Computed values

| formula | space group | theory | remark | net moment [μB/atom] |
|---|---|---|---|---|
| triclinic AlO32Se7Te8 | P1 | r2SCANh | the magnetic order is undecided | 0.0 |
| Y5Rh2Te2 | Cmce | DFT-r2SCAN | the magnetic order is undecided | 0.1 |